Calculated properties

compound, system, functional, remark, result
H_i in the interface region of HfO₂ on Ga-terminated GaAs(001), "0.1 Å into the amorphous HfO2 from interface 2, the lower cation-terminated (001) face of GaAs against HfO2, bonded to 1 O at charge +1, bonded to 1 Ga + 1 Hf at charge -1", HISS, one site in one model; the same calculation in HSE06 missed its lab check, +1/-1 trap level above the GaAs valence band edge 1.24 eV
near-interface As vacancy at Al₂O₃ on As-terminated GaAs(001), "3.6 Å into the GaAs from interface 1, the upper As-terminated (001) face of GaAs against Al2O3, at a site bonded to 4 Ga", hybrid DFT (HSE06), one site in one model; includes a wider rearrangement of the stack; the defect moves or rebonds away from this site; not converged with the cell's size; this method missed its lab check, "+1/-1 trap level above the GaAs valence band edge 0.61 eV; (+1/-1) charge transition level below the CBM of GaAs 0.64 eV; (+1/-1) charge transition level above the VBM of amorphous Al₂O₃ 4.57 eV; trap depth below the conduction band of amorphous Al₂O₃, +1/-1 transition 0.86 eV"
P vacancy point defect near the junction of GaAs(001) and In₀.₅Ga₀.₅P lattice-coherent with it in the plane, "3.5 Å deep in In₀.₅Ga₀.₅P from interface 1, site coordinated by 2 Ga and 2 In", hybrid DFT (HSE06), one site in one model; this method missed its lab check, +1/0 trap level above the GaAs valence band edge 0.83 eV; (+1/0) charge transition level below the CBM of GaAs 0.42 eV; +1/0 trap level above the In₀.₅Ga₀.₅P valence band edge 1.18 eV; (+1/0) charge transition level below the CBM of In₀.₅Ga₀.₅P 0.58 eV; 0/-1 trap level above the GaAs valence band edge 0.85 eV; (0/-1) charge transition level below the CBM of GaAs 0.40 eV